First-principles data

Calculations on monoclinic Si₃O₄BrCl₃ (C2, #5) with PBE0 yield a magnetic moment of 0.00 μB per atom.
With r2SCAN+rVV10, we obtain for monoclinic BaFe₂O₄·H₂O (Cm, #8) a magnetic moment of 0.00 μB per atom.